Formula  Symmetry  System  Theory  Theoretical energy band gap [eV]
SrBi2O4  R-3m  +4.5% uniaxial strain along [11-20], other dimensions held  HSE06+D3(BJ)  3.17